Simulation summary

Within scalar-relativistic Hartree-Fock, an isolated neutral F–Ar atom pair (lowest electronic state found, head-on collision, by centre-of-mass energy) (remark: not checked against measurements) is found to have a distance of closest approach (at 1 eV) of 2.029 Å, a distance of closest approach (at 3 eV) of 1.709 Å, a distance of closest approach (at 10 eV) of 1.321 Å, a distance of closest approach (at 30 eV) of 1.013 Å, a distance of closest approach (at 100 eV) of 0.767 Å and a distance of closest approach (at 300 eV) of 0.572 Å.
the cleavage of the Si-Si bond in the Si model cluster Si(OH)3-SiH3 by HO2⁻ in aqueous solution with retention of the anion's O-O bond (3 further explicit waters, etchant at 1 mol/L, associative path) was studied in DLPNO-CCSD(T)/CBS//B3LYP-D4 plus ωB97M-V/SMD solvation (remark: this method missed its lab check), where its Gibbs energy of the product complex relative to the separated reactants (25 °C) equals -95.6 kJ/mol.
Within rev-vdW-DF2, Rh substituting for one Si atom at a depth of 6.1 Å in Si-terminated CoSi2(111) (remark: this method missed its lab check on pure metals; the thin clean slab is slightly more stable with its upper planes slid) is found to have a substitution energy (Rh taken from solid Rh, Si returned to solid Si) of 0.27 eV.
the wet chemical oxidation of the Si-Ge bond in SiGe (cluster model SiH(SiH3)2-GeH3) by aqueous H2O2 (3 further explicit waters, etchant at 1 mol/L, multistep oxidation) was studied in r²SCAN-D4/SMD//B3LYP-D4 (remark: this method missed its lab check; the change with temperature is unreliable; ωB97M-V's barriers for Ge and SiGe are far above those from measured etch rates), where its log10 of the Eyring rate per bond in s⁻¹ (80 °C, 1 mol/L of etchant) equals -2.9.
dissociative ionization of gas-phase AlCl(OH2) by electron impact to give Al(OH2)⁺ + Cl + 2e⁻ was studied in r²SCAN-D4//ωB97X-D3(BJ) (remark: not checked against measurements), where its thermochemical threshold energy at 0 K equals 10.37 eV.
HfCl4 adsorbed on a full inhibitor layer of butanethiol (bound by BuSH + OH* → C4H9S* + H2O; 4.1 per nm²), less one molecule per cell, on amorphous MoO3 slab with a surface OH density of 4.1 per nm², modeling the native oxide on molybdenum (1.46 nm² cell) was studied in HSE06-D3(BJ)//r²SCAN+rVV10 (remark: not checked against measurements; one patch of a glass that a learned potential made), where its molecular adsorption energy (negative if bound) equals -1.32 eV.
Hf(OMe)4 adsorbed on Si(100)-(2×1), with one Cl on each dimer atom (coverage 0.85 per nm², intact) was studied in r²SCAN+rVV10 (remark: at best metastable, as a reacted form is lower in r2SCAN+rVV10), where its net Bader charge on the adsorbate equals 0.00 e and its vacuum level shift on adsorption equals -0.37 eV.
Within PBE0-D3(BJ), the gas-phase reaction [GaH2(NEt2)]2 → 2 GaH2(NEt2) (remark: not checked against measurements) is found to have a dissociation enthalpy at 298 K of 189.8 kJ/mol and a reaction entropy at 298 K and 1 bar of 226 J/(mol K).
An arsenic substitutional on nitrogen in 2H-AlN (charge +3, spin 1/2, about C1 symmetry, nucleus: Al with 4 N at 1.86 to 1.91 Å, 4.96 Å from the atom with the most spin) was studied in DD-PBE0 on HSE06 geometries, where its quadrupole coupling eQVzz/h of ²⁷Al equals -4.10 MHz and its net spin on the atom (in its Voronoi cell) equals 0.007 electrons.
Within r²SCAN + harmonic transition-state theory on rescaled RPBE geometries and vibrations, N migration by the interstitial mechanism in Fe (space group Im-3m) (ferromagnetic) (remark: the same calculation in RPBE missed its lab check on diffusivities; this functional tends to overestimate metals' moments) is found to have a log10 of the diffusivity in m²/s (100 °C) of -19.9, a log10 of the diffusivity in m²/s (400 °C) of -14.2, a log10 of the diffusivity in m²/s (800 °C) of -11.5, an activation energy of diffusion (Arrhenius slope at 400 °C) of 0.96 eV and a log10 of the diffusion prefactor D0 in m²/s (400 °C) of -7.0.
a 6-atom Sn cluster on monolayer WSe2 (lowest form found, unreacted with the surface) was studied in rev-vdW-DF2 (remark: the same calculation in r2SCAN+rVV10 missed its lab check; the program warned about an electronic state), where its binding energy per atom against free atoms (positive if bound) equals 2.77 eV.
Within HSE06, an oxygen divacancy in theta-Al2O3 (in its lowest form at each charge) (remark: the supercell may bias an open shell's anisotropy; its two charges lie on unlike sites or axes; not checked against measurements) is found to have a transition level above the valence band top at a hydrostatic volume change of -1.5% (0/-1) of 6.426 eV, a transition level above the valence band top at a hydrostatic volume change of +1.5% (0/-1) of 6.328 eV, a transition level above the valence band top at -2% biaxial strain in the (001) plane (0/-1) of 6.549 eV, a transition level above the valence band top at +2% biaxial strain in the (001) plane (0/-1) of 6.199 eV, a transition level above the valence band top at -1% strain under uniaxial stress along [100] (0/-1) of 6.360 eV and a transition level above the valence band top at +1% strain under uniaxial stress along [100] (0/-1) of 6.400 eV.
gaseous [(GaF3)2]⁺ (doublet, cation of: gallium trifluoride dimer) was studied in ωB97X-D3(BJ), where its zero-point energy equals 0.401 eV, its lowest harmonic wavenumber equals 98 cm-1 and its highest harmonic wavenumber equals 816 cm-1.
The reaction O-H* + Hf(OtBu)4 → O-Hf(OtBu)3* + tBuOH (Hf(OtBu)4 = tetrakis(tert-butoxo)hafnium) at a full inhibitor layer of acetylacetone (enol) (bound by Hacac + OH* → C5H7O2* + H2O; 3.3 per nm²) on amorphous HfO2 with 6.7 OH/nm² (1.19 nm² cell) was studied in r²SCAN+rVV10 (remark: not checked against measurements; from a constrained structure, not a true saddle; one patch of a glass that a learned potential made), where its transition-state energy (relative to the separated reactants) equals 3.13 eV and its shift of the transition-state energy by the inhibitor (inhibited less uninhibited surface, each at its best site) equals 5.20 eV.
the step WO2Cl2* + Si* → WO2Cl* + SiCl* on the Si-terminated (112) facet of the tetragonal phase of WSi2 was studied in harmonic transition-state theory on rev-vdW-DF2 (remark: this method missed its lab check on barriers; the surface itself rearranges), where its log10 of the forward rate constant in s⁻¹ (200 °C, per site at unit coverages) equals 4.9, its log10 of the forward rate constant in s⁻¹ (300 °C, per site at unit coverages) equals 6.3, its log10 of the forward rate constant in s⁻¹ (400 °C, per site at unit coverages) equals 7.3 and its log10 of the backward rate constant in s⁻¹ (300 °C, per site at unit coverages) equals 4.0.
Within HSE06 on r²SCAN geometries, a Ga atom (bonded to 4 O at 1.82 to 1.88 Å) in amorphous InGaZnO4 generated with a cooling rate of 3 K/ps (defect-free, quenched sample 5) (remark: such values missed their lab check; a learned potential made the glass) is found to have a quadrupole coupling C_Q of ⁷¹Ga of 12.7 MHz.
the (11-20) twin boundary in WC-type WC was studied in LAK + Landauer transport (remark: the same calculation in r2SCAN missed its lab check on pure metals' clean boundaries), where its specific resistance equals 12.4 fΩ m², its mean electron reflection probability equals 71.5 % and its Landauer conductance per area equals 0.05778 ×10¹⁵ S/m².
Cu(111)-supported Nb6 cluster (lowest form found, unreacted with the surface) was studied in PBEsol (remark: the same calculation in r2SCAN+rVV10 missed its lab check; a larger cell may hold a lower, longer shape; the program warned about an electronic state), where its binding energy per atom against free atoms (positive if bound) equals 6.25 eV.
the gas-phase silylation ZrCl4 + SiH2Cl2 → Zr(SiHCl2)Cl3 + HCl was studied in transition-state theory with Eckart tunneling on ωB97M-V//ωB97X-D3(BJ) (remark: not checked against measurements), where its log10 of the reaction probability per collision (100 °C, high-pressure limit) equals -31.7, its log10 of the reaction probability per collision (200 °C, high-pressure limit) equals -26.1, its log10 of the reaction probability per collision (300 °C, high-pressure limit) equals -22.3 and its log10 of the reaction probability per collision (400 °C, high-pressure limit) equals -19.7.
Within RPBE, hafnium at the coincidence interface joining Cu(111) to bcc Ta(110) (one solute atom per 0.78 nm², matched at 14:10 surface cells, rotated by 10.2°, Ta strained by 3.1% and -2.7%) (remark: the same calculation in r2SCAN missed its lab check; an idealized interface, with no sites tried inside the Ta; the conductor would break within itself first) is found to have a Rice-Wang change in the work of separation per solute atom (negative if embrittling) (solute on the Cu fracture surface) of 0.27 eV.
An O atom (bonded to H and C, and to Ru of the surface) of intact adsorbed iPrOH on bare Ru(0001) (coverage 0.99 per nm²) was studied in PBEsol ΔSCF on r²SCAN+rVV10 geometries, where its core-level O 1s binding energy (from the Fermi level, calibrated to one measured line) equals 532.77 eV.
Within r²SCAN+rVV10, a slab model of the orthorhombic Pca21 Hf0.5Zr0.5O2 (011) surface (free-standing, 10 cation layers) (polar axis c, Hf and Zr in alternate planes, bare) (remark: not checked against measurements; it may have no barrier to the lower form; only metastable) is found to have a spacing between cation layers 7 and 8 (counted from the polarization's positive face) of 1.714 Å, a spacing between cation layers 8 and 9 (counted from the polarization's positive face) of 1.959 Å and a spacing between cation layers 9 and 10 (counted from the polarization's positive face) of 1.506 Å.
Within one-shot HSE06 on r²SCAN+rVV10 orbitals and geometries, an M-phase (P21/c) ZrO2 (110) film with 12 layers of metal ions and vacuum on both sides (bare) (remark: this method missed its lab check; the k-mesh can miss a band edge) is found to have an ionisation energy (from the bulk band edge, mean of both faces) of 6.85 eV.
Within r²SCAN+rVV10, a C atom (bonded to H and 2 C, and to Ni of the surface) of intact adsorbed MgCp2 on clean NiAl(110) surface (coverage 1.08 per nm²) (remark: partly dissociated, with a bond stretched by over 18%) is found to have a bond length C-H of 1.09 Å, a shortest bond length C-C of 1.43 Å, a longest bond length C-C of 1.45 Å, a bond length C-Ni (to the surface) of 2.13 Å and a height above the adsorbate-free surface's top heavy atom of 2.1 Å.